initially bare monoclinic HfO2(-111), after adding 5.3 HF per nm², one impact of a neutral 25 eV Ar atom, incident along the normal, on a line that passes 1.68 Å from H 0.8 Å below the top and 1.51 Å from O 1.7 Å below the top, slab at 0 K, at the moment of the greatest force on the projectile; RPBE on r2SCAN geometries (remark: not checked against measurements; one trajectory, not a mean); E_pot relative to the resting slab plus the isolated projectile 20.33 eV
Ta(OH)F₄ + H₂O → Ta(OH)₂F₃ + HF TS (protolysis, gas phase), singlet path; ωB97X-D3(BJ); bond-breaking Ta···F distance 2.88 angstrom; Mayer bond order (MBO) of the Ta–F bond being broken 0.13; bond-breaking H···O distance 1.73 angstrom; Mayer bond order (MBO) of the H–O bond being broken 0.08; bond-forming Ta···O distance 1.95 angstrom; Mayer bond order of the forming Ta-O bond 0.99
clean Ru(10-10) surface after uptake of 4.4 I atoms/nm², 0.92 nm² cell; r2SCAN+rVV10 (remark: r2SCAN+rVV10's magnetism here may be an artefact); ⟨q_Bader⟩ before modification, surface Ru sites taking up 1 added I -0.04 e; Q_Bader (mean, after modification) of surface Ru bonded to 1 added I 0.02 e; mean d(Ru–Ru) of intact back bonds, pre-modification, surface Ru receiving 1 added I 2.627 angstrom; d_bb(Ru–Ru), mean over intact back bonds, after modification, surface Ru bonded to 1 added I 2.641 angstrom
gaseous Mo(O)EtCl, name: chloro(ethyl)oxomolybdenum; G0W0@ωB97X-D3(BJ)//ωB97X-D3(BJ) (remark: not checked against measurements; a ground state's spin is unsure); binding energy of occupied level 13, counted from the highest, with levels of like energy grouped 21.0 eV; binding energy of occupied level 14, counted from the highest, with levels of like energy grouped 24.3 eV; binding energy of occupied level 15, counted from the highest, with levels of like energy grouped 25.3 eV; binding energy of occupied level 16, counted from the highest, with levels of like energy grouped 27.9 eV
elementary step Ir(CH₂CHCH)* → CH₂CHCH* + Ir* on an Si-terminated IrSi(011) slab (lattice setting b < a < c) carrying 15.3 preadsorbed Si per nm², 1.57 nm² cell; RPBE//rev-vdW-DF2 (remark: the surface itself rearranges; an adsorbed state may be short-lived; the layer is metastable; the barrier may be too low, as DFT didn't follow the whole path); activation energy of the reverse reaction from the separately adsorbed products 1.04 eV
wurtzite GaN in P6₃mc, manganese-on-gallium substitution next to a phosphorus-on-nitrogen substitution (Mn_Ga–P_N), charge +2, spin 1, about C3v symmetry, nucleus: P with 1 Mn at 2.16 Å and 3 Ga at 2.27 Å, part of the defect, 2.16 Å from the atom with the most spin; r2SCAN on HSE06 geometries; site spin magnetisation (Voronoi-cell integration) -0.053 electrons
4H-SiC in P63mc, Mg on Si's site next to interstitial O, 4H polytype, charge +1, Cs symmetry, atom: the defect's O, with 1 C, 1 Si and 1 Mg as neighbours; r²SCAN; Einstein frequency along the stiffest axis (all other atoms fixed) 904 cm^-1; single-atom vibrational frequency along the axis of intermediate stiffness with all other atoms frozen 596 cm^-1; Einstein-oscillator wavenumber ν̃_E for one atom vibrating along its axis of smallest force constant in an otherwise rigid lattice 281 cm^-1
non-crystalline InGaZnO₄ formed by cooling at 3 kelvin per picosecond, O atom (bonded to 1 In, 1 Ga and 2 Zn; to 2 In, 1 Ga and 1 Zn without the defect; 2.57 Å from the defect) at interstitial H (charge -1; as H on metal; nearest metals Ga at 1.8 Å, In at 1.9 Å, Ga at 2.6 Å, In at 2.8 Å and Zn at 3.5 Å); r²SCAN (remark: not checked against measurements; a learned potential made the glass; usually not the lowest form at this charge; includes a lasting rearrangement of the glass; without the cell's charged background, about 0.2 eV higher per unit of positive charge; with the core hole its sign may differ); initial-state O 1s core-level shift (CLS) from the mean O binding energy in the defect-free film -0.10 eV; initial-state O 1s core-level binding energy shift relative to the same atom in the defect-free structure -0.26 eV
N on C's site near the interface of nitrided SiO2 on the polar faces of 4H-SiC, 1.4 Å into the 4H-SiC from interface 1, the Si face, (0001), of 4H-SiC against nitrided SiO2; TASK (remark: one site in one model; a metastable level in HSE06; the same calculation in HSE06 missed its lab check); position of the 0/-1 charge transition level relative to the valence-band maximum of 4H-SiC 2.48 eV
aluminum vacancy (V_Al) in the vicinity of the Al₂O₃/Al₀.₂₅Ga₀.₇₅N(0001) interface, 4.1 Å into the Al0.25Ga0.75N from interface 2, the N face, (000-1), of Al0.25Ga0.75N against Al2O3, at a site bonded to 4 N; HSE06 (remark: one site in one model; the defect moves or rebonds away from this site; this method missed its lab check); energy of the +3/0 transition level relative to the valence-band edge of Al₀.₂₅Ga₀.₇₅N 1.00 eV; (+3/0) charge transition level below the CBM of Al₀.₂₅Ga₀.₇₅N 2.71 eV; +3/0 CTL referenced to the VBM of amorphous Al₂O₃ 2.05 eV; trap level (+3/0) below E_C of a-Al₂O₃ 3.39 eV
CH₃CH₂I adsorbed on the MeCp-precovered Ir(111) surface (1.9 MeCp/nm²), 1.61 nm² cell; RPBE//rev-vdW-DF2 (remark: the same calculation in rev-vdW-DF2 missed its lab check on clean surfaces; the clean surface's cell may differ in width); adsorption energy relative to that on the clean surface (positive = destabilized) 0.39 eV
dissociation of adsorbed N₂H₄ into adsorbed NH₂NH and H on Mo(321) with 1.2 preadsorbed ethylbenzene molecules per nm², 1.67 nm² cell, PhEt: ethylbenzene; r2SCAN+rVV10//rev-vdW-DF2 (remark: the same calculation in rev-vdW-DF2 missed its lab check on clean surfaces' barriers; the clean surface's cell may differ in width); ΔE_TS relative to the clean surface (gas-phase reference for both) 0.11 eV
cubic Y₂O₃ in Ia-3, copper-on-yttrium substitution (Cu_Y), on the Y site with 6 O neighbours at a mean 2.28 Å, net spin 2 μB at charge +2 and 1 μB at charge +1; HSE06 (remark: the same atoms are lower as another defect; the host also self-traps holes; from an extrapolated curve; such barriers missed their lab check, and real ones can be far lower); hole capture barrier from Marcus theory (initial charge state +1) 0.12 eV
In₄AsP₃ in P-43m, bromine-on-phosphorus substitution (Br_P), an ordered alloy; DD-RSH-CAM; max. stable charge state q 2 e; lowest charge state that is stable 0.00 e
antiparallel bilayer of Bi2SeTe2 sliding from AbCaB CbAcB to AbCaB AcBaC stacking, sites lettered from the bottom, anions in capitals; optB86b-vdW (remark: the same calculation in r2SCAN+rVV10 missed its lab check; sensitive to the choice of valence shells); width of a shear stacking boundary according to the Frenkel-Kontorova model 3.34 nm
InN in P6₃mc, wurtzite structure, in tension along [2-1-10], other stresses relaxed; r²SCAN; lateral strain in the [0001] direction at 1% elongation -0.2 %; lateral strain in the [0001] direction at 2.5% elongation -0.6 %; lateral strain in the [0001] direction at 5% elongation -1.3 %; lateral strain in the [0001] direction at 7.5% elongation -2.0 %; lateral strain in the [0001] direction at 10% elongation -2.7 %; lateral strain in the [0001] direction at 12.5% elongation -3.5 %
a-As₂Se₃, reaction As-Se + NH3 → As-NH2 + H-Se of one molecule with one As-Se bond, at one 2.46 Å bond picked for a low transition state, with the attacked As bonded to 3 Se, and the leaving Se to 2 As at an angle of 91° to the bond, at the transition state; r2SCAN+rVV10 (remark: a learned potential made the glass); imaginary wavenumber ν̃‡ with the spectator glass atoms fixed 309 cm^-1; As–Se distance for the scissile bond (attacked to departing atom) 3.45 angstrom; interatomic distance from the attacked As center to the N of the reacting molecule 1.91 angstrom; N–H distance (N from the molecule, H the transferred atom) 1.63 angstrom; d(Se_leaving–H_transferred) 1.58 angstrom
silanol-terminated SiO₂ (α-cristobalite, (101) face) with 4.9 single ≡Si–OH sites per nm², C atom (in C12H21O5Ti; bonded to O and 3 C; one of 2 alike) of the adsorbed product of the step O-Ti(C5Me5)(OMe)2* + O3 → O-Ti(OMe)2(C5Me5O3)* (earlier: Ti(C5Me5)(OMe)3 binds at O-H and loses OMe as MeOH), coverage 0.61 per nm²; HSE06 ΔSCF on r2SCAN+rVV10 geometries (remark: not checked against measurements; the product may have lower forms); core-level C 1s binding-energy shift (relative to C bonded to 3 C and Ti in gaseous Ti(C5Me5)(OMe)3) 2.40 eV
a-In-Zn-O (cation ratio In:Zn = 5:1), O atom (neighbours In at 2.12 Å (which has 5 O), In at 2.23 Å (6 O), In at 2.40 Å (6 O), In at 2.43 Å (6 O); 1.73 Å from the defect) at an O vacancy with one H 4.1 Å away (charge +1; as H on metal; the missing O was bonded to 4 In; the metals nearest to the vacant site are In at 2.2 Å, In at 2.3 Å, In at 2.5 Å, In at 2.7 Å and Zn at 2.9 Å); LAK ΔSCF on r2SCAN geometries (remark: not checked against measurements; a learned potential made the glass; without the cell's charged background, about 0.2 eV higher per unit of positive charge); O 1s core-level binding energy shift relative to the O average in the defect-free film 0.12 eV
InAs in F-43m, in uniaxial strain normal to (111), lateral lattice held; r²SCAN; Cauchy stress at 1.2% tensile strain 1.27 GPa; Cauchy stress at 3% tensile strain 3.09 GPa; Cauchy stress at 6% tensile strain 5.72 GPa; Cauchy stress at 9% tensile strain 7.85 GPa; Cauchy stress at 12% tensile strain 9.35 GPa; Cauchy stress at 15% tensile strain 9.99 GPa
a-In-Zn-O (cation ratio In:Zn = 1:2), In atom (bonded to 6 O; 2.62 Å from the defect) at an O vacancy holding two H (charge +2; as one H on metal and a hydroxyl; the missing O was bonded to 1 In and 3 Zn; nearest metals Zn at 1.7 Å, In at 1.9 Å, Zn at 2.2 Å, Zn at 2.7 Å and In at 3.3 Å); r²SCAN (remark: such values missed their lab check, which had only other elements; a learned potential made the glass); ¹¹⁵In quadrupolar coupling constant C_Q -116 MHz; asymmetry parameter η of the electric field gradient tensor 0.61
SiH₃SiH* → SiH₃* + SiH* on HfSi(210) (Si-term., b < c < a); harmonic transition-state theory on RPBE//rev-vdW-DF2 (remark: an adsorbate has partly split); base-10 logarithm of the forward reaction rate constant in s⁻¹ at 200 °C 5.3; base-10 logarithm of the forward reaction rate constant in s⁻¹ at 300 °C 6.6; base-10 logarithm of the forward reaction rate constant in s⁻¹ at 400 °C 7.5
monoclinic ZrO₂, lanthanum-on-zirconium substitution next to a nitrogen-on-oxygen substitution (La_Zr–N_O), charge +3, spin 1/2, on the O site with 3 Zr at a mean 2.09 Å, about C1 symmetry, nucleus: Zr with 7 O at 2.02 to 2.30 Å and 1 N at 2.58 Å, 2.58 Å from the atom with the most spin; r2SCAN on HSE06 geometries (remark: the isotropic part lacks core polarization; in a test radical the isotropic part was over 25% off the all-electron value); ⁹¹Zr anisotropic hyperfine coupling constant b (A∥ = a + 2b) -1.34 MHz
CdTe in F-43m, (100) surface, 19.7 Å slab, relaxed in the 1×1 cell, cut between atomic planes 1.64 Å apart, with Te outermost on one side and Cd on the other; r²SCAN (remark: the clean faces are a reconstruction, which may need heat to form; may depend on the slab's thickness; on a k-mesh that may miss the band edges); computed slab band gap including surface states 0.00 eV